a search for hops corrected in HSE06 (with a learned potential, which alone relaxed some or all structures) gives BeZnSe2 (space group I-42d) (ion: Zn, by: vacancy, directions: 1) an Em(V_Zn) along the lowest-barrier path (HSE06) of 0.94 eV.